Computed values

r2SCAN+rVV10 predicts that Y$_{2}$FeIrGa$_{4}$ (Amm2) (remark: not the ground state) has an average DOS within approximately ±0.2 eV of the Fermi level of 0.514 states/eV per atom, a spin polarization near E$_{F}$ of -26.08 % and a highest spin moment of any atom of 2.696 μB. r²SCAN predicts that Ti$_{\mathrm{Sc}}$ (site 2 of 2) in YSc$_{2}$GaN$_{4}$ (Pm) (on 1 of 8 sublattice sites) has a computed widest gap in the density of states around E$_{F}$ of 1.887 eV and a computed HOMO-LUMO energy gap ΔE$_{HL}$ of 0.000 eV. HSE gives neutral v$_{\mathrm{Zr}}$ in Zr$_{3}$Co$_{2}$PdAl$_{3}$ (P31m) (relative to the pure elements, supercell of 27 atoms) (remark: doubtful: it includes the strain energy of another functional's geometry) an E$_{form}$ of 4.1 eV. LDA gives neutral v$_{\mathrm{Ir}}$ in C15 ScIr$_{2}$ (Fd$\bar{3}$m) (Ir-rich limit, 24-atom supercell) (remark: doubtful: it includes the strain energy of another functional's geometry) an E$_{form}$ of 2.7 eV. SevenNet-0 (machine-learned potential) predicts that chalcopyrite cadmium germanium diphosphide has a shear modulus (VRH average) of 20.54 GPa, a polycrystalline Young's modulus (Hill) of 55.40 GPa, an elastic tensor component C$_{11}$ of 85.57 GPa, an elastic tensor component C$_{12}$ of 51.87 GPa, an elastic tensor component C$_{13}$ of 49.78 GPa and an elastic tensor component C$_{33}$ of 75.99 GPa. r2SCAN+rVV10 predicts that Hg$_{\mathrm{Ga}}$ in ordered In$_{0.2}$Ga$_{0.8}$Sb (I$\bar{4}$) (on 1 of 12 sublattice sites) (remark: doubtful: it includes the strain energy of another functional's geometry) has a substitutional energy of 1.0 eV. MS-PBEl gives Ti$_{3}$Nb$_{3}$Ir$_{2}$ (R32) an average DOS within approximately ±0.4 eV of the Fermi level of 0.832 states/eV per atom. GGA-PBEsol predicts that neutral Pd$_{\mathrm{Sc}}$ (4-fold site) in Sc$_{6}$PdSi$_{2}$ (P31m) (relative to the pure elements, supercell of 27 atoms) has an E$_{form}$ of -1.1 eV. HSE predicts that neutral Br$_{\mathrm{i}}$ in Li$_{5}$NBr$_{2}$ (Immm) (relative to the pure elements, supercell of 40 atoms) (remark: doubtful: it includes the strain energy of another functional's geometry) has an E$_{form}$ of 0.4 eV. GGA-PBEsol gives Zr$_{\mathrm{Hf}}$ in HfTi$_{5}$AlC$_{3}$ (R3m) (on 1 of 4 sublattice sites) a substitutional energy of 0.0 eV. N12 gives ordered In$_{0.875}$Ga$_{0.125}$Se (Cm) a directionally averaged hole effective mass (harmonic mean) of 0.151 mₑ. GGA-PBEsol predicts that Sb$_{\mathrm{Mg}}$ in cubic rubidium magnesium trichloride (on 1 of 7 sublattice sites) has a substitutional energy of 5.6 eV. GGA-PBEsol gives TaAsTe (Immm) a bulk modulus B of 112 GPa. HISS predicts that the (110) surface of RuFe2Al3 (P4/mmm) (4.1 Å film) (remark: doubtful: the cells may be in different spin or electronic states, so their differences needn't come from the stated change) has an average DOS within approximately ±0.2 eV of the Fermi level of 0.223 states/eV per atom, a spin polarization near E$_{F}$ of 18.84 % and a highest spin moment of any atom of 3.123 μB. r2SCAN+D3(BJ)-ATM predicts that an atomically thin sheet of germanium monophosphide has an ionisation energy of 6.0 eV. r²SCAN gives the (100) face of LiCl$_{2}$ (P$\bar{1}$) (17.5 Å thick) an ionisation energy of 7.2 eV.